Computed values

Crystal  Space group  Theory  Remark  Result
SiGe  R3m, #160  DFT (PBE)  -  lowest q = 0 optical phonon frequency ν_opt (minus sign if imaginary) 87.71 1/cm
RuNiCu  P3m1, #156  DFT (r2SCAN)  doubtful: it includes the strain energy of another functional's geometry  E_f 0.2 eV atom⁻¹
HfZrTi2Si4  Pmmm, #47  DFT (PBEsol)  -  calculated band gap 0.0 eV
MoCo  P4/mmm, #123  DFT (PBE)  -  lowest q = 0 optical phonon frequency ν_opt (minus sign if imaginary) 172.1 1/cm